Q: What does r2SCAN+rVV10 give for the band of the bend of OH bonded to Si (mixed with the Si-O stretch of OH bonded to Si; motion of the slab's own bonds; the higher in wavenumber of 2 such; one mode per cell) at the reacting site before the step O-MoCl4* + H2O → O-MoCl3(OH)* + HCl (earlier: MoCl5 binds at O-H and loses Cl as HCl) on α-cristobalite SiO₂(101) surface with 4.9 single silanol groups per nm² (slab model with a cell area of 1.6 nm²) (remark: such values missed their lab check in r2SCAN+rVV10)?
A: The harmonic wavenumber is 986 cm-1.